{"compound": "freestanding (010)-oriented monoclinic HfO2 (P21/c) thin film with a thickness of 6 cation layers", "system": "with 1 NH3 taken up on each face per 26 Å² cell", "method": "r2SCAN+rVV10", "remark": "not checked against measurements; sensitive to the arrangement of H; the k-mesh can miss a band edge", "electron affinity from the bulk CBM, averaged over both surfaces [eV]": 2.10}
{"compound": "freestanding (101)-oriented monoclinic Hf0.5Zr0.5O2 (P21/c) thin film with a thickness of 12 cation layers", "system": "Hf and Zr in alternate planes, bare", "method": "one-shot HSE06 on r2SCAN+rVV10 orbitals and geometries", "remark": "not checked against measurements; the k-mesh can miss a band edge", "electron affinity from the bulk CBM, averaged over both surfaces [eV]": 1.48}
{"compound": "a free-standing (001) film of 6 cation layers cut from tetragonal (P42/nmc) ZrO2", "system": "indexed on a 3.6 × 3.6 × 5.2 Å cell, with 2 × (O replaced by 2 F) on each face per 26 Å² cell", "method": "r2SCAN+rVV10", "remark": "not checked against measurements; it may have no barrier to the lower form; only metastable; the k-mesh can miss a band edge", "electron affinity χ referenced to the bulk CBM on the side with the higher vacuum level [eV]": 4.15, "electron affinity from the bulk CBM at the surface with the lower vacuum level [eV]": 4.12}